Computed values

According to HSE06, a (010)-oriented monoclinic Mg3SSe2 surface (Cc) (thickness t = 18.6 Å) has a theoretical energy band gap of 3.82 eV.